Simulation summary

Al5Ni2TaTi2(100) (space group P4/mbm), slab thickness = 12.9 Å / r²SCAN / γ_surf: 1.73 J m⁻²
NbRbAsO5Cl(100) (space group P4/nmm), slab thickness = 6.7 Å / HSE06 / calculated bandgap: 5.17 eV
Fe3Ti2Ge2 (space group R3m), Pt on the Fe site (site 2 of 3), 1 out of 12 / r²SCAN (remark: doubtful) / electronic DOS in a window of about ±0.4 eV centered on the Fermi energy: 0.554 states/eV per atom / electron spin polarization in an energy window around EF: -29.71 % / total magnetic moment per cell: 5.762 μB / maximum spin magnetic moment on a single atom: 2.087 μB
Sn4Co(101) (space group P4/nbm), slab thickness = 8.3 Å / r²SCAN / electronic DOS in a window of about ±0.2 eV centered on the Fermi energy: 0.535 states/eV per atom
SnMg3STe3 (space group Cm) / r²SCAN / directional harmonic mean hole mass ⟨1/mh*⟩⁻¹: 0.361 m₀ / median photon energy hν for optical transitions: 3.787 eV
Sn2SSe3 (space group Pmn2_1), neutral Se antisite on the S site, 24-atom simulation cell, with respect to the elemental phases / r²SCAN (remark: doubtful: it includes the strain energy of another functional's geometry) / defect formation energy: 0.11 eV
Pt2Co7Mn3 (space group Pm), Ni on the Co site (site 2 of 4), 1 out of 14 / N12 / electronic DOS in a window of about ±0.4 eV centered on the Fermi energy: 1.569 states/eV per atom / electron spin polarization in an energy window around EF: 37.52 % / total magnetic moment per cell: 18.83 μB / maximum spin magnetic moment on a single atom: 2.487 μB
LaScIn (space group P4/nmm), (001) surface, 7.8 Å film / HSE06 / WF: 2.52 eV